## Al5As3S3 (Pmm2, orthorhombic), 600 K
r²SCAN results
cubic-to-harmonic force ratio in percent at classical thermal displacements: 23
percentage share of four-phonon interactions in the scattering of heat-conducting phonons: 19
percentage of κ_lat carried by phonon coherences: 1

## CsDyMo2O8 (P2/c, monoclinic), 300 K
r²SCAN results
cubic-to-harmonic force ratio in percent at classical thermal displacements: 14
percentage share of four-phonon interactions in the scattering of heat-conducting phonons: 13
percentage of κ_lat carried by phonon coherences: 26